DFT results

Ga3B2SbN3As3 in P31m; DFT (r2SCAN); lattice parameter a: 6.074 Å; c lattice constant: 5.601 Å; D_calc: 5.746 g/cm3; mean NN distance: 1.911 Å; d_min(N–first shell): 1.522 Å; maximum first-shell bond length around nitrogen: 2.268 Å